Simulation summary

crystal  space group  case  method  net magnetization [μB per atom]
NiSnF6  R-3  -  LAK  0.25
MgMnSi  P4/nmm  -  r2SCAN+rVV10  0.78
Ni3In  Pm-3m  -1.2% uniaxial strain along [001]  r2SCAN  0.23
stannite-type CuMn2InSe4  I-42m  -0.75% biaxial strain in the (001) plane  r2SCAN+rVV10  0.00